Task: estimate the PBEsol+SOC + Landauer transport result for the fcc Ir(111) / 6 atomic planes of Ta-terminated anti-CdI2-type Ta2N(0001) / fcc Ir(111) junction (listed from the bottom up, matched at 9:7:9 surface cells, strained by up to 0.2%, each crystal's close-packed rows turned from the last one's by 19° then 19°, the two leads aligned) (remark: the same calculation in r2SCAN missed its lab check on sharp joins of pure metals; an idealized interface).
Answer: areal resistance 1.35 fΩ m², mean electron reflection probability 71.0 % and Landauer–Büttiker conductance per unit area 0.5254 ×10¹⁵ S/m²

Q: What does PBE0-D3(BJ)//ωB97X-D3(BJ) give for the ionizing collision of an electron with a free NbH₃ molecule producing NbH₂ + H⁺ + 2e (remark: not checked against measurements; a structure keeps a stray imaginary mode)?
A: The thermochemical threshold at 0 K is 16.26 eV.

Task: estimate the HSE06 on r2SCAN geometries result for a Ga atom (bonded to 4 O; 3.77 Å from the defect) at an O vacancy holding one H (charge -1; as H on metal; the missing O was bonded to 2 Ga and 2 Zn; nearest metals Ga at 1.8 Å, Zn at 2.5 Å, Ga at 2.9 Å, In at 3.3 Å and Zn at 3.5 Å) in amorphous InGaZnO4 of low density (5.24 g/cm³) (remark: such values missed their lab check; a learned potential made the glass; it may ionize in a larger cell; metals trap two of the electrons, and in HSE06 such forms are almost never as stable as charge +1; includes a lasting rearrangement of the glass).
Answer: ⁷¹Ga quadrupolar coupling constant C_Q -12.5 MHz

Task: estimate the r2SCAN result for Pca2₁ Hf₀.₅Zr₀.₅O₂ with 6.25% Ga on cation sites, compensated by vacancies on 1.56% of O sites ((111) film at +1% biaxial strain, one quasi-random Hf15Zr15Ga2O63 cell, single domain, axis 1 the long one and 3 along the polarization as counted from fluorite) (remark: not checked against measurements).
Answer: elastic constant C44 74 GPa, elastic constant C55 57 GPa and elastic constant C66 97 GPa

Task: estimate the r2SCAN result for interstitial Cu in monoclinic HfO2 in P21/c (net spin 1 μB at charge +2 and 0 μB at charge +1) (remark: such values missed their lab check).
Answer: relaxation energy in charge state +2, from the equilibrium geometry of charge state +1 1.71 eV and relaxation energy in charge state +1, from the equilibrium geometry of charge state +2 1.35 eV

Q: What does r2SCAN give for S at the Σ3 (112)[1-10] symmetric tilt grain boundary in fcc Cu (one solute atom per 0.63 nm²) (remark: not checked against measurements)?
A: The E(solute at its as-cleaved free-surface site) − E(solute on a substitutional site in bulk Cu) is -2.23 eV.

Q: What does RPBE + dilute-defect thermodynamics give for hafnium monosilicide (HfSi) in No. 62 (0.2 at.% excess Hf) (remark: the same calculation in r2SCAN missed its lab check on diffusion in compounds; a lower path may exist)?
A: The total effective activation energy Q_b for diffusion parallel to the b axis by the Si antisite/vacancy defect pair at 300 °C, sum of formation and migration terms is 13.22 eV and the Q_eff for Hf interstitial-mediated diffusion, ∥ b, 300 °C (E_f + E_m) is 7.28 eV.

Q: What does PBEsol give for wurtzite AlN with Gd on 8.33% of the cation sites ((0001) film at +1% biaxial strain, one quasi-random Al44Gd4N48 cell, single domain) (remark: the same calculation in r2SCAN+rVV10 missed its lab check)?
A: The d33,eff of a clamped film along the film normal is 6.78 pm/V.

Task: estimate the RPBE//r2SCAN+rVV10 result for the reaction SiH4(g) → SiH3* + H* (dissociative adsorption; SiH3 goes to the Ge atom and H to the Si atom) at neighbouring atoms of two dimers in one row (bare Si and bare Ge) on clean silicon (001) surface with a 2×1 reconstruction (2.36 nm² cell) (remark: r2SCAN+rVV10 missed its lab check on barriers; a state with two lone dangling bonds may have a lower, spin-polarized form).
Answer: activation barrier relative to the adsorbed state 0.38 eV, E_TS − E(separated reactants) 0.56 eV, E_a,rev 1.57 eV and overall energy barrier (largest rise from any state to a later one) 0.56 eV

Q: What does r2SCAN give for the Σ33 (225)[1-10] symmetric tilt grain boundary in bcc Mo?
A: The smallest distance between two Mo atoms is 2.46 Å.

Q: What does RPBE//r2SCAN+rVV10 give for the reaction HF(g) → HF(surface, split or whole) on initially bare α-quartz SiO2(0001), closed by siloxane bridges, after adsorbing 4.9 HF per nm² (1.44 nm² cell) (remark: not checked against measurements; a rebuilt layer, which a real surface needn't reach)?
A: The cumulative average reaction energy up to this coverage, starting from zero is -1.13 eV and the average ΔE of reaction over the coverage range from 3.5 per nm² to the present coverage is -1.22 eV.

Task: estimate the r2SCAN result for a Zn atom (bonded to 4 O; 4.00 Å from the defect) at interstitial H (charge -1; as H on metal; nearest metals Zn at 1.7 Å, Zn at 1.7 Å, In at 2.6 Å, Zn at 2.8 Å and Zn at 3.0 Å) in a-In-Zn-O (cation ratio In:Zn = 1:3) (remark: not checked against measurements; a learned potential made the glass; usually not the lowest form at this charge; includes a lasting rearrangement of the glass; without the cell's charged background, about 0.2 eV higher per unit of positive charge; with the core hole its sign may differ).
Answer: initial-state Zn 1s core-level binding energy shift relative to the Zn average in the defect-free film -0.28 eV and initial-state Zn 1s core-level shift (CLS) from the same atom's binding energy in the pristine structure -0.09 eV

Task: estimate the ωB97M(2) with measured sublimation enthalpies and rev-vdW-DF2's formation energy of the solid result for the reaction MoH2Cp2(g) + Si2H6(g) → MoSi2(s) + CpH(g) + 5/2 C2H2(g) + 7/2 H2(g) (remark: the same calculation in ωB97M-V missed its lab check).
Answer: reaction enthalpy at 298 K 2.95 eV

Q: What does HISS give for model 2 of an O vacancy with added 2 H near the a-SiO₂/a-InGaZnO₄ interface (5.7 Å into the amorphous SiO2 from interface 1) (remark: one site in one model; the passivant doesn't stay bonded at the defect; includes a wider rearrangement of the stack; its depth differs with its charge; the same calculation in HSE06 missed its lab check)?
A: The ε(+4/0) − E_VBM, a-InGaZnO₄ is 2.09 eV.

Q: What does ωB97M-V//ωB97X-D3(BJ) give for gaseous EtSH (name: ethanethiol) (remark: the ion is at best metastable)?
A: The S 3p contribution to the orbital occupied by the extra electron in the fragmented anion is 97 % and the √⟨r²⟩ for the orbital holding the added electron in the fragmented anion is 1.5 Å.

Q: What does r2SCAN+rVV10 give for polar orthorhombic ZrO₂ (space group Pca2_1) with 6.25% of the cations replaced by La and 6.25% by Ta ((001) film at -2% biaxial strain, one quasi-random Zr28La2Ta2O64 cell)?
A: The O effective coordination number is 3.3 and the mean O bond length is 2.129 Å.

Task: estimate the r2SCAN-D4/SMD//B3LYP-D4 with no outer waters result for the aqueous conversion of [Ge(C4H4O6)(OH)2(H2O)] (trigonal bipyramidal, singlet, ligand bound by 1 alcohol O and 1 carboxyl O, protonated at alcohol O and carboxyl O) to [Ge(C4H5O6)(OH)3] (tetrahedral, singlet, ligand bound by 1 alcohol O, protonated at alcohol O and carboxyl O ×2) (balanced by liquid water; ligand, in any protonation state: L-tartrate) (remark: not checked against measurements).
Answer: ΔG° at 25 °C 13.3 kJ/mol

Q: What does HSE06 on r2SCAN geometries give for a Ga atom (bonded to 5 O; 3.69 Å from the defect) at interstitial H (charge +1; as a hydroxyl; nearest metals Ga at 2.3 Å, Ga at 2.3 Å, Ga at 2.8 Å, Ga at 2.8 Å and Ga at 3.2 Å) in amorphous Ga2O3 (remark: such values missed their lab check; a learned potential made the glass)?
A: The ⁷¹Ga quadrupolar coupling constant C_Q is 17.4 MHz.

Task: estimate the RPBE//r2SCAN+rVV10 result for the reaction Sn(acac)* + F* + Hacac(g) → Sn(acac)2* + HF(g) at a top Sn atom (originally bonded to 5 O and 1 F) on fluorinated rutile SnO₂(110) (9.3 F/nm²) (1.29 nm² cell) (remark: not checked against measurements; a state may be metastable; sensitive to the slab's thickness).
Answer: ligand uptake energy (negative = exothermic) 2.26 eV

Q: What does r2SCAN ΔSCF give for an O atom (neighbours Ga at 1.85 Å (which has 4 O), Zn at 1.97 Å (4 O), In at 2.11 Å (5 O), Zn at 2.46 Å (3 O); 3.19 Å from the defect) at an O vacancy (charge 0; the missing O was bonded to 2 In and 2 Zn; nearest metals Zn at 1.7 Å, Zn at 1.8 Å, In at 2.4 Å, In at 2.7 Å and Zn at 2.7 Å) in amorphous In-Ga-Zn-O (In:Ga:Zn = 5:1:3) (remark: not checked against measurements; a learned potential made the glass)?
A: The O 1s chemical shift in binding energy, referenced to the average of all O sites in the defect-free film is 0.34 eV.

Task: estimate the r2SCAN molecular dynamics result for the recoil ejection of Cl from the surface of Si(111) with one chemisorbed chlorine atom on every atop site (kick 25° from the outward normal at a random open azimuth to the Cl atom, which has 1 Cl-Si bond to the surface and is outermost, 1.15 nm² cell at 0 K, one trajectory after a recoil of 5.496 eV).
Answer: PE gain (t = 11.62 fs) 1.15 eV, PE gain (t = 23.69 fs) 2.32 eV, PE gain (t = 41.23 fs) 3.46 eV, PE gain (t = 63.87 fs) 4.17 eV, PE gain (t = 89.97 fs) 4.30 eV and PE gain (t = 117.18 fs) 4.14 eV

Task: estimate the r2SCAN result for La_Zr in TiN(111)/o-Hf₀.₅Zr₀.₅O₂/TiN(111) (O excess of 5.6 nm⁻²) (5.2 Å from the electrode's outer plane at interface 1, in the orthorhombic Hf0.5Zr0.5O2, at a site bonded to 7 O, 6.3×10¹³ per cm²) (remark: one site in one model; not checked against measurements).
Answer: formation energy for an electron chemical potential equal to the electrode Fermi level, using double-hcp La and hcp Zr as elemental references -0.56 eV

Q: What does PBEsol give for Pca2₁ Hf₀.₅Zr₀.₅O₂ with 3.12% Mg on cation sites, compensated by vacancies on 1.56% of O sites ((001) film at +2% biaxial strain, one quasi-random Zr16Hf15MgO63 cell, single domain, axis 1 the long one and 3 along the polarization as counted from fluorite) (remark: not checked against measurements)?
A: The piezoelectric modulus e33 is -1.91 C m⁻², the piezoelectric modulus e31 is -2.69 C m⁻², the piezoelectric modulus e32 is -1.86 C m⁻², the piezoelectric modulus e15 is -0.52 C m⁻² and the piezoelectric modulus e24 is 0.52 C m⁻².

Task: estimate the B2GP-PLYP-D3(BJ)//ωB97X-D3(BJ) result for the electron-induced heterolytic cleavage MgFCl → MgCl⁺ + F⁻ in the gas phase (remark: not checked against measurements).
Answer: thermochemical threshold at 0 K 10.31 eV